First-principles data

Formula & System & Method & Remark & Result \\
\hline
initially bare tetragonal SrTiO3(001), SrO-ended, after replacing 9.9 O per nm² by 2 F each & removal of one surface atom as SrF2(g), 1.21 nm² cell & RPBE//r2SCAN+rVV10 & not checked against measurements; a rebuilt layer, which a real surface needn't reach; an upper bound & ΔE$_{removal}$ at the most favorable site found, with any ligands drawn from the surface 4.83 eV \\
W(C6H6)2 adsorbed on W(110) & - & detailed balance with unit sticking on optB88-vdW//rev-vdW-DF2 & the same calculation in rev-vdW-DF2 missed its lab check on binding energies & log10 of the thermal desorption rate constant k$_{des}$ in s⁻¹ at 200 °C -2.2; log10 of the thermal desorption rate constant k$_{des}$ in s⁻¹ at 300 °C 1.0 \\
In-doped antipolar orthorhombic Pbca HfO$_{2}$ with 6.25% In on the cation sites and 1.56% charge-compensating O vacancies on the O sites & clamped to the polar phase's (001) plane at -2% biaxial strain, in its own lowest orientation, one quasi-random Hf30In2O63 cell & HSE06 on r2SCAN+rVV10 geometries & not checked against measurements & energy relative to the polar orthorhombic Pca2_1 film -47.3 meV per formula unit \\
product complex (PC) for the silylation SnCl$_{2}$(g) + Si$_{2}$Cl$_{6}$(g) → Sn(SiCl$_{3}$)Cl(g) + SiCl$_{4}$(g) & singlet & r2SCAN-D4//ωB97X-D3(BJ) & not checked against measurements & enthalpy relative to the separated reactants at 298 K 14.2 kJ mol⁻¹ \\
(100) AgCl surface & reaction Ag(py)* + pyridine(g) → Ag(py)2* (py = pyridine) at a top Ag atom (originally bonded to 4 Cl), 1.81 nm² cell & rev-vdW-DF2//r2SCAN+rVV10 & not checked against measurements; a state may be metastable; the whole slab distorted, so it may not be the real surface & reaction energy of the ligand uptake step -0.78 eV \\
a-Ga$_{2}$O$_{3}$ & O atom (bonded to 3 Ga; 3.25 Å from the defect) at an O vacancy holding one H (charge +1; as H on metal; the missing O was bonded to 3 Ga; nearest metals Ga at 1.9 Å, Ga at 2.2 Å, Ga at 2.6 Å, Ga at 2.7 Å and Ga at 2.9 Å) & LAK on r2SCAN geometries & such values missed their lab check; a learned potential made the glass & oxygen-17 quadrupolar coupling C_Q 5.61 MHz \\
clean Ge(001)-2×1 & reaction GeH3C4H9(g) → GeH2C4H9* + H* (dissociative adsorption) at the two atoms of one dimer (bare Ge and bare Ge), 2.56 nm² cell & r2SCAN+rVV10 & - & ΔE$_{ZPE}$ of the intrinsic activation barrier (adsorbed state → TS) -0.04 eV; ZPE correction to the transition state energy, referenced to the separated reactants -0.06 eV; zero-point energy correction to the adsorption energy before reaction -0.01 eV; zero-point vibrational contribution to the energy of reaction, with the separated reactants as the zero of energy and the product as the final state 0.01 eV \\
zircon-type ZrSiO$_{4}$ & phosphorus-fluorine pair (P$_{\mathrm{Si}}$–F$_{\mathrm{O}}$), charge -1, spin 1/2, about C1 symmetry, nucleus: P with 3 O at 1.62 to 1.65 Å, part of the defect, 3.06 Å from the atom with the most spin & r2SCAN on HSE06 geometries & this charge is never the stable one & spin density integrated over the atom's Voronoi cell 0.044 electrons \\